Simulation summary

* AgHZnP2O7 (P-1): PBE electron effective mass 0.48 electron masses
* PbAs2S4 (Pnma), pressurized to 4 GPa: LDA electron effective mass 0.25 electron masses
* Y2In2AlN5 (R-3m), biaxially strained by +1% in the (0001) plane: PBEsol electron effective mass 0.18 electron masses
* tin carbide (P3m1): PBE electron effective mass 0.07 electron masses
* Cd2As3I (C2/c): PBE electron effective mass 0.25 electron masses
* YGaN2 (R-3m), on the lattice of ScGaN2: PBEsol electron effective mass 0.37 electron masses
* CaLaScO4 (I4mm): PBEsol electron effective mass 0.69 electron masses
* TiSiN2O (Cc): LDA (remark: doubtful) electron effective mass 3.73 electron masses
* ordered YTa0.5Nb0.5O4 (C2), +0.75% strain applied along the [001] axis: PBEsol electron effective mass 3.48 electron masses
* TiO2 (P6422): PBEsol electron effective mass 1.15 electron masses; vs measured: TiO2 (anatase, I41/amd): electron mass 1 m_e (single crystal)
* RuAs4 (P21/c): r²SCAN (remark: doubtful: the gap is so narrow that the bands may be inverted) electron effective mass 0.36 electron masses
* ordered Si1.5Ge1.5N4 (Cc), sheared by +1.8% between the [001] and [010] axes: PBEsol electron effective mass 0.38 electron masses
* Bi2Al4O9 (Pbam): PBE electron effective mass 0.58 electron masses
* ordered Hf0.25Zr0.75O2 (C2/m), pressurized to 4 GPa: PBEsol electron effective mass 0.76 electron masses
* CSiO4 (I4_1md), -2.4% strain applied along the [110] axis: PBEsol electron effective mass 0.48 electron masses
* ordered Cd0.5Zn0.5PS3 (C2), biaxially strained by +1% in the (001) plane: PBE+D3(BJ) electron effective mass 0.28 electron masses
* HfSnO4 (R-3m): PBEsol electron effective mass 0.35 electron masses
* Sr2HfTiO6 (Amm2), -2.4% biaxial strain in the (001) plane, other dimensions held: PBE (remark: doubtful) electron effective mass 1.48 electron masses
* Ag2SeBr6 (Fm-3m): PBEsol electron effective mass 0.24 electron masses
* ordered CaZr0.5Ti0.5O3 (P4/mmm): PBE (remark: doubtful) electron effective mass 0.66 electron masses
* NaBiSSe (I4_1md), biaxially strained by -1.5% in the (110) plane, cell otherwise fixed: PBEsol (remark: doubtful: the k-points may have missed a band edge, or a crossing of bands) electron effective mass 0.12 electron masses
* MgZn2O3 (P3m1): PBEsol+D3 electron effective mass 0.20 electron masses
* GaAlBN3 (P3m1): PBE electron effective mass 0.41 electron masses
* AlBNAs (R3m): SCAN electron effective mass 0.35 electron masses